| crystal | system | method | remark | result |
|---|---|---|---|---|
| amorphous In-Zn-O with In:Zn = 1:3 | O atom (bonded to 2 In and 2 Zn; 3.24 Å from the defect) at an O vacancy holding one H (charge +1; as H on metal; the missing O was bonded to 1 In and 3 Zn; nearest metals In at 1.9 Å, Zn at 2.0 Å, Zn at 2.0 Å, Zn at 2.3 Å and Zn at 3.4 Å) | HSE06 on r2SCAN geometries | such values missed their lab check; a learned potential made the glass; includes a lasting rearrangement of the glass | ¹⁷O NMR quadrupolar coupling parameter C_Q 3.04 MHz |
| a-In–Ga–Zn–O with cation ratio In:Ga:Zn = 1:3:2 | O atom (bonded to 2 Ga and 2 Zn; 3.46 Å from the defect) at an O vacancy holding one H (charge +1; as H on metal; the missing O was bonded to 2 In and 1 Ga; nearest metals Ga at 1.8 Å, In at 2.1 Å, In at 2.2 Å, Ga at 3.1 Å and Ga at 3.2 Å) | LAK on r2SCAN geometries | such values missed their lab check; a learned potential made the glass | ¹⁷O NMR quadrupolar coupling parameter C_Q -1.97 MHz |
| amorphous In-Ga-O with In:Ga = 3:1 | O atom (bonded to 4 In at 2.10 to 2.26 Å), no defects, quench #3 | HSE06 on r2SCAN geometries | such values missed their lab check; a learned potential made the glass | ¹⁷O NMR quadrupolar coupling parameter C_Q -1.70 MHz |
| a-In–Ga–Zn–O with cation ratio In:Ga:Zn = 4:2:3 | O atom (bonded to 2 In and 2 Ga; 2.92 Å from the defect) at an O vacancy (charge 0; the missing O was bonded to 3 In and 1 Zn; nearest metals In at 1.9 Å, In at 2.2 Å, Zn at 2.3 Å, In at 2.3 Å and Zn at 3.2 Å) | HSE06 on r2SCAN geometries | such values missed their lab check; a learned potential made the glass; it may ionize in a larger cell | ¹⁷O NMR quadrupolar coupling parameter C_Q 2.54 MHz |
| reduced-density amorphous InGaZnO4 (ρ = 5.53 g cm⁻³) | O atom (bonded to 2 In and 3 Zn; 3.39 Å from the defect) at an O vacancy holding one H (charge +1; as H on metal; the missing O was bonded to 1 In, 1 Ga and 1 Zn; nearest metals Ga at 1.7 Å, Zn at 2.0 Å, In at 2.3 Å, Ga at 2.8 Å and Ga at 3.3 Å) | LAK on r2SCAN geometries | such values missed their lab check; a learned potential made the glass; includes a lasting rearrangement of the glass | ¹⁷O NMR quadrupolar coupling parameter C_Q -1.54 MHz |
| amorphous In2O3 | O atom (bonded to 5 In at 2.10 to 2.64 Å), defect-free, quenched sample 2 | r2SCAN with semicore states | such values missed their lab check; a learned potential made the glass | ¹⁷O NMR quadrupolar coupling parameter C_Q 1.77 MHz |
| amorphous In-Zn-O with In:Zn = 2:1 | O atom (bonded to 3 In and 1 Zn at 2.04 to 2.57 Å), no defects, quench #2 | r2SCAN with semicore states | such values missed their lab check; a learned potential made the glass | ¹⁷O NMR quadrupolar coupling parameter C_Q 1.89 MHz |
| amorphous In-Ga-O with In:Ga = 1:1 | O atom (bonded to 2 In and 1 Ga; to 3 In and 1 Ga without the defect; 2.64 Å from the defect) at an O vacancy (charge +2; the missing O was bonded to 3 In and 1 Ga; nearest metals In at 2.2 Å, Ga at 2.3 Å, In at 2.5 Å, In at 2.6 Å and Ga at 3.8 Å) | LAK on r2SCAN geometries | such values missed their lab check; a learned potential made the glass | ¹⁷O NMR quadrupolar coupling parameter C_Q 4.42 MHz |
| amorphous Ga-Zn-O with Ga:Zn = 1:1 | O atom (bonded to 2 Ga and 1 Zn; 2.65 Å from the defect) at an O vacancy (charge +2; the missing O was bonded to 1 Ga and 2 Zn; nearest metals Ga at 1.8 Å, Zn at 2.1 Å, Zn at 2.2 Å, Ga at 3.2 Å and Zn at 3.5 Å) | LAK on r2SCAN geometries | such values missed their lab check; a learned potential made the glass | ¹⁷O NMR quadrupolar coupling parameter C_Q 4.80 MHz |
| a-In–Ga–Zn–O with cation ratio In:Ga:Zn = 1:3:6 | O atom (bonded to 1 In, 1 Ga and 2 Zn; 3.43 Å from the defect) at interstitial H (charge -1; as a hydroxyl; nearest metals Zn at 2.4 Å, Zn at 2.4 Å, Zn at 2.6 Å, Zn at 2.7 Å and In at 2.7 Å) | LAK on r2SCAN geometries | such values missed their lab check; a learned potential made the glass; it may ionize in a larger cell; metals trap two of the electrons, and in HSE06 such forms are almost never as stable as charge +1 | ¹⁷O NMR quadrupolar coupling parameter C_Q -1.93 MHz |
| amorphous In-Ga-Zn oxide (In:Ga:Zn = 3:1:1) | O atom (bonded to 3 In and 1 Ga at 1.83 to 2.33 Å), defect-free, quenched sample 4 | LAK on r2SCAN geometries | such values missed their lab check; a learned potential made the glass | ¹⁷O NMR quadrupolar coupling parameter C_Q -2.82 MHz |
| amorphous In-Ga-Zn oxide (In:Ga:Zn = 2:2:1) | O atom (bonded to 3 Ga; 3.86 Å from the defect) at interstitial H (charge -1; as a hydroxyl; nearest metals Zn at 2.3 Å, Ga at 2.4 Å, Ga at 2.4 Å, In at 2.8 Å and In at 2.9 Å) | HSE06 on r2SCAN geometries | such values missed their lab check; a learned potential made the glass; it may ionize in a larger cell; metals trap two of the electrons, and in HSE06 such forms are almost never as stable as charge +1 | ¹⁷O NMR quadrupolar coupling parameter C_Q 4.31 MHz |
| a-In–Ga–Zn–O with cation ratio In:Ga:Zn = 5:1:6 | O atom (bonded to 3 In and 1 Zn; 2.61 Å from the defect) at an O vacancy holding one H (charge +1; as H on metal; the missing O was bonded to 2 In and 2 Zn; nearest metals Zn at 2.0 Å, In at 2.3 Å, Zn at 2.4 Å, In at 2.5 Å and Zn at 2.9 Å) | r²SCAN | such values missed their lab check; a learned potential made the glass; the sign means little, as η is near 1 | ¹⁷O NMR quadrupolar coupling parameter C_Q -1.48 MHz; quadrupolar asymmetry 0.99 |
| a-In–Ga–Zn–O with cation ratio In:Ga:Zn = 1:1:2 | O atom (bonded to 2 In, 1 Ga and 1 Zn; 2.68 Å from the defect) at interstitial H (charge +1; as a hydroxyl; nearest metals Ga at 2.3 Å, Zn at 2.4 Å, Zn at 2.5 Å, Zn at 2.6 Å and In at 3.1 Å) | r²SCAN | such values missed their lab check; a learned potential made the glass | ¹⁷O NMR quadrupolar coupling parameter C_Q 1.59 MHz; quadrupolar asymmetry 0.33 |
| amorphous In-Ga-O with In:Ga = 2:1 | O atom (bonded to 3 In; 2.26 Å from the defect) at an O vacancy (charge +2; the missing O was bonded to 3 In and 1 Ga; nearest metals Ga at 2.1 Å, In at 2.2 Å, In at 2.6 Å, In at 2.6 Å and Ga at 3.3 Å) | HSE06 on r2SCAN geometries | such values missed their lab check; a learned potential made the glass | ¹⁷O NMR quadrupolar coupling parameter C_Q 6.19 MHz |
| amorphous In-Ga-Zn oxide (In:Ga:Zn = 10:1:1) | O atom (bonded to 4 In; to 3 In without the defect; 3.56 Å from the defect) at interstitial H (charge -1; as H on metal; nearest metals In at 1.8 Å, In at 1.8 Å, In at 3.2 Å, In at 3.3 Å and In at 3.5 Å) | HSE06 on r2SCAN geometries | such values missed their lab check; a learned potential made the glass; usually not the lowest form at this charge; includes a lasting rearrangement of the glass | ¹⁷O NMR quadrupolar coupling parameter C_Q -3.94 MHz |
| a-In–Ga–Zn–O with cation ratio In:Ga:Zn = 1:1:4 | O atom (bonded to 1 In and 3 Zn; 3.87 Å from the defect) at interstitial H (charge -1; as a hydroxyl; nearest metals Ga at 2.4 Å, Zn at 2.5 Å, Zn at 2.6 Å, Ga at 2.8 Å and Ga at 3.0 Å) | LAK on r2SCAN geometries | such values missed their lab check; a learned potential made the glass; it may ionize in a larger cell; metals trap two of the electrons, and in HSE06 such forms are almost never as stable as charge +1 | ¹⁷O NMR quadrupolar coupling parameter C_Q 1.66 MHz |
| a-In–Ga–Zn–O with cation ratio In:Ga:Zn = 4:1:1 | O atom (bonded to 3 In; 2.81 Å from the defect) at an O vacancy (charge 0; the missing O was bonded to 3 In; nearest metals In at 1.5 Å, In at 1.9 Å, In at 2.9 Å, In at 3.5 Å and In at 3.7 Å) | HSE06 on r2SCAN geometries | such values missed their lab check; a learned potential made the glass; the structure isn't a minimum in HSE06 | ¹⁷O NMR quadrupolar coupling parameter C_Q 6.08 MHz |
| amorphous Ga-Zn-O with Ga:Zn = 1:5 | O atom (bonded to 1 Ga and 3 Zn at 1.86 to 2.14 Å), no defects, quench #2 | LAK on r2SCAN geometries | such values missed their lab check; a learned potential made the glass; the sign means little, as η is near 1 | ¹⁷O NMR quadrupolar coupling parameter C_Q -2.72 MHz |
| a-In–Ga–Zn–O with cation ratio In:Ga:Zn = 2:1:2 | O atom (bonded to 2 In and 1 Zn; 2.92 Å from the defect) at interstitial H (charge -1; as H on metal; nearest metals In at 1.9 Å, In at 2.0 Å, Zn at 3.1 Å, Zn at 3.3 Å and Zn at 3.5 Å) | HSE06 on r2SCAN geometries | such values missed their lab check; a learned potential made the glass; usually not the lowest form at this charge; includes a lasting rearrangement of the glass | ¹⁷O NMR quadrupolar coupling parameter C_Q 4.02 MHz |
| amorphous In-Ga-O with In:Ga = 1:5 | O atom (bonded to 1 In and 2 Ga; 2.55 Å from the defect) at an O vacancy holding two H (charge +2; as one H on metal and a hydroxyl; the missing O was bonded to 1 In and 3 Ga; nearest metals Ga at 1.9 Å, Ga at 2.2 Å, Ga at 2.3 Å, In at 2.5 Å and Ga at 3.6 Å) | HSE06 on r2SCAN geometries | such values missed their lab check; a learned potential made the glass | ¹⁷O NMR quadrupolar coupling parameter C_Q 5.54 MHz |
| a-In–Ga–Zn–O with cation ratio In:Ga:Zn = 2:1:1 | O atom (bonded to 1 In, 1 Ga and 1 Zn; 2.59 Å from the defect) at interstitial H (charge -1; as H on metal; nearest metals Ga at 1.8 Å, In at 2.0 Å, Zn at 2.5 Å, In at 3.1 Å and Ga at 3.2 Å) | HSE06 on r2SCAN geometries | such values missed their lab check; a learned potential made the glass; usually not the lowest form at this charge | ¹⁷O NMR quadrupolar coupling parameter C_Q 4.39 MHz |
| amorphous In-Zn-O with In:Zn = 5:1 | O atom (neighbours In at 2.12 Å (which has 4 O), In at 2.14 Å (5 O), In at 2.29 Å (6 O), In at 2.36 Å (6 O); 2.42 Å from the defect) at an O vacancy holding two H (charge 0; as two H on metals; the missing O was bonded to 3 In; nearest metals In at 2.0 Å, In at 2.1 Å, In at 2.3 Å, In at 2.8 Å and In at 3.3 Å) | HSE06 on r2SCAN geometries | such values missed their lab check; a learned potential made the glass | ¹⁷O NMR quadrupolar coupling parameter C_Q 2.06 MHz; quadrupolar asymmetry 0.63 |
| amorphous In-Ga-Zn oxide (In:Ga:Zn = 1:2:1) | O atom (bonded to 2 In and 1 Ga; 3.70 Å from the defect) at an O vacancy (charge +2; the missing O was bonded to 2 In and 1 Ga; nearest metals In at 2.4 Å, Ga at 2.6 Å, Ga at 2.8 Å, In at 3.0 Å and Ga at 3.2 Å) | r²SCAN | such values missed their lab check; a learned potential made the glass | ¹⁷O NMR quadrupolar coupling parameter C_Q 4.19 MHz; quadrupolar asymmetry 0.35 |
| amorphous Ga-Zn oxide (Ga:Zn = 2:1) | O atom (bonded to 3 Ga and 1 Zn; 2.96 Å from the defect) at interstitial H (charge +1; as a hydroxyl; nearest metals Ga at 2.4 Å, Ga at 2.5 Å, Zn at 2.8 Å, Zn at 2.9 Å and Zn at 3.3 Å) | r²SCAN | such values missed their lab check; a learned potential made the glass; includes a lasting rearrangement of the glass | ¹⁷O NMR quadrupolar coupling parameter C_Q 2.40 MHz; quadrupolar asymmetry 0.14 |